Simulation summary

LDA predicts that K3Bi3TeS2Se3 [Cm] (remark: doubtful: it includes the strain energy of another functional's geometry) has an energy of mixing from KBiSSe and KBiTeSe in the R3m structure of 15.57 meV/atom.